Calculated properties

| formula | case | method | remark | result |
|---|---|---|---|---|
| oxygen vacancy in amorphous indium–gallium oxide (In:Ga atomic ratio 1:1) | model 1 (180 atoms/cell) | DD-PBE0 | a learned potential made the glass; not checked against measurements | percolation barrier for migration, referenced to the deepest site, charge +2 1.57 eV |
| *Al(C2H5)F2 → *Al(C2H5)F + *F on the Al/Ni-terminated NiAl(110) facet | - | rev-vdW-DF2 | - | Al-F separation at the saddle point for the dissociating bond 2.45 Å; magnitude of the imaginary vibrational wavenumber at the saddle point, slab kept rigid 81 cm⁻¹; net charge on the adsorbate at the saddle point (Bader partitioning) -0.55 e; change in forward activation energy on including zero-point energy -0.03 eV |
| the reaction H2O* + Cl* → HCl* + OH* on Al/Co-terminated CoAl(110) | - | optB88-vdW//rev-vdW-DF2 | not checked against measurements | ΔE of reaction with adsorbates at infinite separation 0.81 eV |
| amorphous InGaZnO4 cooled from the melt at 270 K/ps | O atom (bonded to 2 Ga and 1 Zn; 3.80 Å from the defect) at interstitial H (charge -1; as a hydroxyl; nearest metals Zn at 2.5 Å, In at 2.5 Å, In at 2.7 Å, Zn at 2.7 Å and Zn at 2.8 Å) | LAK on r2SCAN geometries | such values missed their lab check; a learned potential made the glass; the structure isn't a minimum in HSE06; it may ionize in a larger cell; metals trap two of the electrons, and in HSE06 such forms are almost never as stable as charge +1; includes a lasting rearrangement of the glass; the sign means little, as η is near 1 | ¹⁷O quadrupole coupling constant (C_Q) -3.90 MHz |